Calculated properties

Task: estimate the HSE06 ΔSCF on r²SCAN geometries result for an O atom (neighbours Ga at 1.87 Å (which has 4 O), Ga at 1.88 Å (4 O), In at 2.20 Å (6 O)) in a-InGaZnO4 (cooling rate 270 K/ps) (defect-free quenched configuration #2) (remark: not checked against measurements; a learned potential made the glass).
Answer: oxygen 1s core-level binding energy minus its mean value in the film without defects 0.19 eV